Calculated properties

gaseous MoOClI (name: chloroiodooxomolybdenum) was studied in r2SCAN-D4//ωB97X-D3(BJ) (remark: not checked against measurements), where its vertical ionisation energy (VIE) equals 8.75 eV, its adiabatic ionization potential equals 8.65 eV and its adiabatic electron affinity equals 2.00 eV.
Within DFT-r2SCAN, an O atom (bonded to 3 In; 3.29 Å from the defect) at an O vacancy (charge 0; the missing O was bonded to 1 In, 1 Ga and 2 Zn; nearest metals Ga at 1.6 Å, In at 1.7 Å, Zn at 2.4 Å, Zn at 2.5 Å and Zn at 3.5 Å) in amorphous oxide with a metal composition of In:Ga:Zn = 4:1:1 (remark: not checked against measurements; a learned potential made the glass; with the core hole its sign may differ) is found to have an initial-state O 1s core-level binding energy shift relative to the O average in the defect-free film of -0.80 eV and a ΔEB(O 1s, initial state) with respect to the same site in the defect-free cell of 0.06 eV.